Q: What does r2SCAN+U give for Li₂Fe₄O₇ (P2₁)?
A: The formation energy is -1.76 eV/atom.

Q: What does r²SCAN give for KPtSb (P6₃/mmc)?
A: The volume is 30.2 Å³/atom.